Simulation summary

We ran r2SCAN+rVV10 on Ni2V2O7 in P-31m and found that its formation energy from the elements is -2.11 eV/atom.
We ran r²SCAN on cubic cesium thallium palladium fluoride (CsTlPdF6) in F-43m, no. 216 and found that its magnetization M is 0.00 Bohr magnetons per atom.
We ran r2SCAN+rVV10 on hexagonal barium silver phosphide (BaAgP) in P63/mmc, no. 194 and found that its rigidity modulus is 37 GPa and its Young modulus is 93 GPa.
We ran r2SCAN+rVV10 on orthorhombic AuBrTe2 in Cmcm, no. 63 and found that its D_calc is 7.67 g/cc, its energy above the lowest-energy combination of other phases is 50 meV per atom and its cohesive energy Ec is 2.75 eV/atom.
We ran r²SCAN on rhombohedral NaP2PbSe6 in R3, no. 146 and found that its average volume per atom is 27.6 A^3/atom.
When tetragonal cesium chromium fluoride (Cs3CrF5) in P4/mbm, no. 127 (transition: Curie) is calculated with r2SCAN+U fit to orders, Monte Carlo, the Curie temperature TC by total-energy mapping is 41 K.
When monoclinic actinium manganese platinum oxide (Ac2MnPtO6) in P21/c, no. 14 is calculated with r2SCAN+U, the average volume per atom is 13.5 A^3/atom.
We ran GGA-PBE on tetragonal rubidium gadolinium telluride (RbGdTe4) in P4/nbm, no. 125 and found that its largest atom-resolved magnetic moment is 6.93 μ_B, its magnetic polarization J is 0.00 T and its energetic preference for ferromagnetism over the lowest-lying alternative ordering is -6 meV per magnetic atom.